DFT results

## Ru(cyclo[CCHCHCHCHCH])(chd) adsorbed on Ru(10-11), chd: 1,3-cyclohexadiene
RPBE//rev-vdW-DF2 results
remark: the same calculation in rev-vdW-DF2 missed its lab check
E_form (ref. Ru(s), CH₄(g), H₂(g)): 13.60 eV

## Ni₂Ge (Pnma, #62), r2SCAN structure, axes b < a < c
HSE06 hybrid DFT results
areal ballistic conductance for transport normal to the (001) plane: 0.542 ×10¹⁵ S/m²
areal ballistic conductance for transport normal to the (100) plane: 0.629 ×10¹⁵ S/m²
areal ballistic conductance for transport normal to the (010) plane: 0.590 ×10¹⁵ S/m²
areal ballistic conductance for transport normal to the (110) plane: 0.625 ×10¹⁵ S/m²
areal ballistic conductance for transport normal to the (101) plane: 0.625 ×10¹⁵ S/m²
areal ballistic conductance for transport normal to the (011) plane: 0.582 ×10¹⁵ S/m²

## the gas-phase abstraction Ru(CH2CHCHCH2)(PhEt) + H → Ru(cyclo[C(CHCH3)CHCHCHCHCH])(CH2CHCHCH2) + H2, PhEt: ethylbenzene
ωB97X-D3(BJ) results
ΔS_rxn at 298 K and 1 bar: 22.2 J/(mol K)
zero-point energy correction to the reaction enthalpy: -10.6 kJ mol⁻¹

## the reaction Mo(CH2CHCH2)Cp(CO)2* → MoCp(CO)2* + CH2CHCH2* on Mo(110) precovered with 1.7 (Cp) per nm², 1.75 nm² cell
rev-vdW-DF2 results
remark: this method missed its lab check on clean surfaces' barriers; no saddle, as the path falls straight to the products
maximum energy along the proposed reaction path, relative to the gas-phase reactant: -5.01 eV

## gas-phase ligand exchange Hf(N(CH3)2)4 + AlH3 → HfH(N(CH3)2)3 + AlH2(N(CH3)2)
collision-limit rate theory on ωB97M-V//ωB97X-D3(BJ) results
remark: not checked against measurements; no saddle was found, and the real rate may be far lower; the pair may be trapped as a complex
log10 rate constant (upper bound, cm3 molecule-1 s-1, 100 °C, high-P limit): -9.4
log10 rate constant (upper bound, cm3 molecule-1 s-1, 200 °C, high-P limit): -9.3
log10 rate constant (upper bound, cm3 molecule-1 s-1, 300 °C, high-P limit): -9.3
log10 rate constant (upper bound, cm3 molecule-1 s-1, 400 °C, high-P limit): -9.3

## CH₃CCHCCH₂* → CH₂CCHCCH₂* + H* on the Al-terminated θ-CuAl₂(001) surface
rev-vdW-DF2 results
C-H separation at the saddle point for the dissociating bond: 1.79 angstrom
magnitude of the TS imaginary frequency with the slab atoms held fixed: 623 cm⁻¹
total net Bader charge of the adsorbed species in the TS geometry: -2.94 e
change in forward activation energy on including zero-point energy: -0.16 eV

## gas-phase dissociative electron attachment e⁻ + HfI(NMe2) → HfI⁻ + NMe2
ωB97M-V//ωB97X-D3(BJ) results
remark: not checked against measurements
thermochemical onset at 0 K: 3.30 eV

## the reaction SiH2Br* → SiHBr* + H* on Si-terminated tetragonal WSi2(112)
r²SCAN+rVV10//rev-vdW-DF2 results
remark: the same calculation in rev-vdW-DF2 missed its lab check; the surface itself rearranges
activation energy (E_a) relative to the adsorbed reactant state: 0.57 eV

## porous organosilicate glass (SiCOH) with two methyl groups to three Si (modelled as Si27C18O45H54), one H2O molecule, at one cell's lowest site, centred 2.69 Å from the nearest atom of the undisturbed glass, closest contact H to O 1.99 Å, at rest
r²SCAN+rVV10 results
remark: the glass is a bond-switching model
net AIM charge on the molecule: -0.03 e
longest intramolecular bond length: 0.972 angstrom
maximum displacement d_max of any glass atom: 0.17 angstrom
strain energy stored in the glass: 0.04 eV

## SiClF₃ on the Si-terminated (111) surface of CoSi₂
optB88-vdW//rev-vdW-DF2 results
remark: the same calculation in rev-vdW-DF2 missed its lab check
E_ad (negative = bound): -0.34 eV
E_form using HF, SiH₄, HCl and H₂ gases as references: -5.16 eV

## VN (P6̄m2, #187), H at a vacancy trap on the V sublattice, H next to 1 N
r2SCAN meta-GGA results
H LVM energy (lowest of 3 modes, fixed host): 82 meV
intermediate ħω of the three localized H modes in a rigid host lattice: 128 meV
highest vibrational mode energy ħω of H (host atoms fixed): 363 meV

## aqueous equilibrium C6H6O7²⁻ ⇌ C6H5O7³⁻ + H⁺, ligand, in any protonation state: citrate
LC-ωPBE-D3(BJ)/SMD//B3LYP-D4 with no outer waters and a literature proton hydration energy results
remark: the same calculation in ωB97M-V/SMD missed its lab check; the method's mean absolute error on like measurements is 3.8 log units
negative base-10 logarithm of the acid dissociation constant at 25 °C: 14.4